Calculated properties

dissociation of adsorbed OH into H* and O* on Ru(10-15) at an O precoverage of 8.9 nm⁻², A = 1.35 nm² by harmonic transition-state theory on r2SCAN+rVV10//rev-vdW-DF2 (remark: the same calculation in rev-vdW-DF2 missed its lab check on clean surfaces' barriers; the layer rearranges into a higher form than its reference, and a lower one may exist; the barrier may be too high, as the path starts above the reactants' lowest state; the search may have missed a lower arrangement of the layer) -> log10 of the forward rate constant in s⁻¹ (200 °C) -1.0, log10 of the forward rate constant in s⁻¹ (300 °C) 1.4, log10 of the forward rate constant in s⁻¹ (400 °C) 3.1, log10 of the backward rate constant in s⁻¹ (300 °C, per site at unit coverages) 6.9
the reaction CNH2* → CNH* + H* on Mo(110) by harmonic transition-state theory on RPBE//rev-vdW-DF2 -> log10 of the forward rate constant in s⁻¹ (200 °C) 2.3, log10 of the forward rate constant in s⁻¹ (300 °C) 4.2, log10 of the forward rate constant in s⁻¹ (400 °C) 5.6, log10 of the backward rate constant in s⁻¹ (300 °C, per site at unit coverages) -1.4